{"compound": "amorphous indium gallium zinc oxide with an atomic ratio of In:Ga:Zn = 2:3:1", "system": "O atom (neighbours Ga at 1.85 Å (which has 4 O), Ga at 1.86 Å (4 O), In at 2.13 Å (5 O); 3.92 Å from the defect) at an O vacancy (charge 0; the missing O was bonded to 1 In and 3 Ga; nearest metals In at 1.8 Å, Ga at 2.0 Å, Ga at 2.3 Å, Ga at 2.3 Å and Zn at 3.5 Å), broadening width 1 eV, energies corrected to reproduce the experimental peak in ZnO", "method": "r²SCAN with a full core hole", "remark": "not checked against measurements; a learned potential made the glass", "oxygen K-edge photoabsorption cross section at peak 1 of 2 [Mb]": 1.05, "σ_abs at O K-edge peak 2 of 2 [Mb]": 1.20}
{"compound": "4H-carborundum", "system": "phosphorus-on-silicon substitution paired with a carbon antisite on the silicon site, 4H polytype, charge 0, spin 1/2, on the quasi-cubic site of Si and the quasi-cubic site of Si, about C1 symmetry, nucleus: Si with 4 C at 1.88 to 1.90 Å, 2.67 Å from the atom with the most spin", "method": "PBEsol on HSE06 geometries", "remark": "this charge is never the stable one; the isotropic part lacks core polarization", "Fermi-contact hyperfine coupling a for silicon-29 [MHz]": -39.9, "²⁹Si dipolar hyperfine coupling T (A∥ = a_iso + 2T) [MHz]": -2.49}
{"compound": "formation of BCl2 and GeH3Cl from BCl3 and GeH3 via gas-phase abstraction", "method": "ωB97X-D3(BJ)", "entropy change from separated reactants to the transition state on the doublet potential energy surface at 298 K and 1 bar [J/(mol K)]": -140.1, "ΔZPE‡ (doublet, relative to separated reactants) [kJ mol⁻¹]": 6.4}
{"compound": "amorphous indium gallium zinc oxide with an atomic ratio of In:Ga:Zn = 2:1:3", "system": "In atom (with a share of the trapped electrons; neighbours O at 2.20, 2.28 and 2.45 Å; H at 2.43 Å; nearest metal Zn at 3.08 Å; 1.79 Å from the defect) at an O vacancy holding one H (charge -1; as H on metal; the missing O was bonded to 2 In, 1 Ga and 1 Zn; nearest metals In at 1.8 Å, In at 2.2 Å, Ga at 2.4 Å, Zn at 2.8 Å and Zn at 3.4 Å)", "method": "LAK on r²SCAN geometries", "remark": "such values missed their lab check, which had only other elements; a learned potential made the glass; it may ionize in a larger cell; metals trap two of the electrons, and in HSE06 such forms are almost never as stable as charge +1; includes a lasting rearrangement of the glass", "C_Q(¹¹⁵In) [MHz]": -299, "quadrupole asymmetry parameter η": 0.70}
{"compound": "amorphous ternary oxide containing indium and zinc in a mole ratio of 5 to 1", "system": "O atom (bonded to 3 In and 1 Zn; 3.54 Å from the defect) at an O vacancy holding two H (charge 0; as two H on metals; the missing O was bonded to 3 In; nearest metals In at 2.0 Å, In at 2.1 Å, In at 2.2 Å, In at 3.3 Å and Zn at 3.3 Å)", "method": "LAK on r²SCAN geometries", "remark": "such values missed their lab check; a learned potential made the glass", "C_Q (e²qQ/h) of ¹⁷O [MHz]": -1.82}
{"compound": "bare zinc-blende ZnS(110)", "system": "C atom (bonded to 2 H, O and C) of intact adsorbed EtOH, surface coverage 0.82 nm⁻²", "method": "r²SCAN ΔSCF on r²SCAN+rVV10 geometries", "remark": "not checked against measurements", "C 1s binding energy shift relative to gas-phase C2H5OH (C bonded to 2 H, O and C) [eV]": -0.31, "initial-state part of the C 1s shift (relative to C bonded to 2 H, O and C in gaseous EtOH) [eV]": 1.17, "final-state (screening) part of the C 1s shift (relative to C bonded to 2 H, O and C in gaseous EtOH) [eV]": -1.48}
{"compound": "hydroxylated bixbyite In2O3(111), with 3.4 bridging OH per nm²", "system": "C atom (in C6H18N3Sn; bonded to 3 H and N; one of 6 alike) of the adsorbed product of the step O-H* + Sn(NMe2)4 → O-Sn(NMe2)3* + HNMe2, coverage 0.56 per nm²", "method": "PBEsol ΔSCF on r²SCAN+rVV10 geometries", "remark": "not checked against measurements; the product may have lower forms", "C 1s core-level shift relative to C bonded to 3 H and N in gas-phase Sn(NMe2)4 [eV]": -0.96}
{"compound": "(10-10)-plane 180° domain wall of wz-Al0.741Zn0.130Ti0.130N", "system": "IDB* zigzag wall, one random alloy configuration, 216-site supercell", "method": "r²SCAN+rVV10", "a (single domain) [angstrom]": 3.153, "single-domain lattice constant c [angstrom]": 5.001}
{"compound": "CH3C(C)CH3 adsorbed on Al-terminated D023-ZrAl3(110)", "method": "optB88-vdW//rev-vdW-DF2", "remark": "the same calculation in rev-vdW-DF2 missed its lab check", "energy of formation from CH4(g) and H2(g) [eV]": 3.22}
{"compound": "elemental silicon", "system": "substitutional indium paired with substitutional gold, charge 0, spin 1, about C3v symmetry, nucleus: Si with 4 Si at 2.35 to 2.36 Å, 5.93 Å from the atom with the most spin, mean of 6 alike", "method": "DD-PBE0 on HSE06 geometries", "remark": "the ground state is unsure; the isotropic part lacks core polarization", "Fermi-contact hyperfine coupling a for silicon-29 [MHz]": -7.58, "²⁹Si dipolar hyperfine coupling T (A∥ = a_iso + 2T) [MHz]": -2.02}
{"compound": "elementary step PF2* → PF* + F* at the Co/Si-terminated (110) surface of CoSi2", "method": "rev-vdW-DF2", "remark": "not checked against measurements", "reaction energy with each species adsorbed separately [eV]": -0.56}
{"compound": "Si–Ge bond cleavage in Si(OH)3-Ge(SiH3)3 (a cluster model of SiGe) by F⁻ in aqueous solution", "system": "3 additional explicit water molecules, 1 M etchant, associative mechanism", "method": "ωB97M-V/C-PCM//B3LYP-D4", "remark": "this method missed its lab check", "ΔG(separated reactants → product complex) at 25 °C [kJ mol⁻¹]": -50.5}